Calculated properties

Crystal  Symmetry  Functional  Remark  Result
LaTaO$_{3}$(TeO$_{3}$)  P$\bar{1}$  r²SCAN  -  formation energy -2.72 eV per atom
NiPo2  P-3m1  r²SCAN+rVV10  -  colour CIELAB (L*) 86; colour CIELAB (a*) -1; colour CIELAB (b*) 11; colour CIELAB (C*) 11
PdPt$_{2}$AgB  P4/mmm  r²SCAN  -  mean Bader charge (Pd) 0.04 e; mean Bader charge (Pt) -0.28 e; mean Bader charge (Ag) 0.27 e; mean Bader charge (B) 0.25 e
TaNb$_{2}$Mn$_{3}$  P4/mmm  r²SCAN  -  states at Fermi level with spin-orbit coupling 0.27 per eV per atom; cohesive energy with spin-orbit coupling 5.02 eV/atom
Cs$_{4}$AuI$_{3}$  Cmmm  r²SCAN+rVV10  -  calculated least direct gap 3.74 eV; calculated band gap with spin-orbit coupling 3.62 eV
Li$_{7}$H$_{5}$O  Cmcm  r²SCAN  -  electron mass (along c) 0.33 m_e; electron mass (along a) 1.1 m_e; electron mass (along b) 4.4 m_e
NiAuBi  F$\bar{4}$3m  r²SCAN  metallic, and in good metals electrons carry most of the heat  bulk over shear modulus 4.64; longitudinal sound speed 3.25 km/s; transverse sound speed 1.33 km/s; mean sound speed 1.51 km/s; Debye temperature 166 K; minimum lattice thermal conductivity 0.45 W/(m K)
CaMg9Zn3  C2/m  r²SCAN  -  nearest neighbours (Mg–Zn) 2.78 Å; nearest neighbours (Zn–Zn) 2.78 Å; nearest neighbours (Ca–Mg) 3.47 Å
CeNiF$_{6}$  Fm$\bar{3}$m  r²SCAN+U  -  nearest neighbours (Ni–F) 1.99 Å; nearest neighbours (Ce–F) 2.17 Å
Pb(NH$_{3}$)$_{2}$Cl$_{2}$  C2/m  r²SCAN shifted to the HSE06 gap + spin-orbit coupling  -  refractive index at long wavelengths 1.77; electronic permittivity 3.15; refractive index at 589 nm 1.83; birefringence at long wavelengths 0.106; birefringence at 589 nm 0.122; Abbe number 21
Sr$_{3}$NiFe$_{2}$O$_{9}$  P$\bar{3}$m1  HSE06  -  sizes of the largest moments within atomic spheres (Fe) 3.21 μB; sizes of the largest moments within atomic spheres (Ni) 1.29 μB
NaCrU$_{2}$O$_{8}$  Cmmm  r²SCAN+U  -  mean electron effective mass 8.10 electron masses
Sc$_{6}$Mg$_{5}$Sn  Cmmm  r²SCAN  -  elastic constant (C11) 122 GPa; elastic constant (C12) -3.8 GPa; elastic constant (C13) 50.0 GPa; elastic constant (C22) 123 GPa; elastic constant (C23) 47.2 GPa; elastic constant (C33) 74.0 GPa
La$_{2}$RhZn$_{2}$  C2/m  r²SCAN  -  colour CIELAB (L*) 77; colour CIELAB (a*) 6; colour CIELAB (b*) 1; colour CIELAB (C*) 6
YHfPt  P4/nmm  r²SCAN  -  mean Bader charge (Y) 1.58 e; mean Bader charge (Hf) 1.47 e; mean Bader charge (Pt) -3.05 e
LiHgPd₂F₈  C2/m  r²SCAN  -  hole mass (along c) 3.4 m_e